DFT results

GaS/PtSSe van der Waals heterostructure with GaS below and PtSSe above, AbbA CbA stacked, PtSSe sequence S-Pt-Se from the bottom, stacking notation starts at the bottom, capitals mark anions, common in-plane lattice imposed on the layers by LDA (remark: not checked against measurements) => valence band maximum relative to the vacuum above -5.260 eV, conduction band minimum relative to the vacuum above -4.300 eV